DFT results

With r²SCAN, we obtain for La2Au2Ge3 [Cmcm] an energy of formation of -0.78 eV per atom.
With r²SCAN+rVV10, we obtain for CdAs2 (110) on SnO2 (101) a work of separation of 0.776 J/m², a shortest distance across of 2.24 Å and an interface dipole of -1.21 eV.
With r²SCAN+rVV10, we obtain for Mg2Sn (111) on InP (111)A, coincidence cell 3 a work of separation of 1.08 J/m², a shortest distance across of 2.59 Å and an interface dipole of -0.635 eV.
With r²SCAN+rVV10, we obtain for I41/amd Sn(110) on P4/mmm MnAl(001) a work of separation of 2.24 J/m², a shortest distance across of 2.71 Å and a contact potential of 0.686 eV.